Computed values

| Formula | Case | Method | Remark | Ionization energy averaged over both surfaces [eV] | Electron affinity χ (two-surface average) [eV] | Calculated band gap (counting any surface states) [eV] |
|---|---|---|---|---|---|---|
| vacuum-separated HfO₂ (110) slab containing 8 cation planes and constructed from the tetragonal structure (space group P42/nmc) | Miller indices referred to a 3.6 × 3.6 × 5.2 Å cell, clean surface | one-shot HSE06 on r2SCAN+rVV10 orbitals and geometries | not checked against measurements; it may have no barrier to the lower form; only metastable; the k-mesh can miss a band edge | 8.30 | 2.91 | 5.40 |
| a free-standing (111) film of 8 cation layers cut from monoclinic (P21/c) Hf0.5Zr0.5O2 | Hf and Zr in alternate planes, bare | r2SCAN+rVV10 | not checked against measurements; the k-mesh can miss a band edge | 7.13 | 2.98 | 4.16 |
| vacuum-separated ZrO₂ (112) slab containing 6 cation planes and constructed from the tetragonal structure (space group P42/nmc) | indexing cell: 3.6 × 3.6 × 5.2 Å, adsorbates: none, symmetry: constrained | HSE06 on r2SCAN+rVV10 geometries | not checked against measurements; keeps its phase only while its symmetry is held; the k-mesh can miss a band edge | 6.22 | 1.29 | 4.94 |